Ga₅AlAs₆ (P4̄m2, tetragonal), at 6 GPa by DFT (r2SCAN) => reciprocal of the direction-averaged inverse hole effective mass 0.177 m₀